monoclinic Ga5 Hf4 Zn2 (P2/m) by PBEsol (remark: without LO-TO splitting) → ω$_{max}$(Γ) 246 cm^-1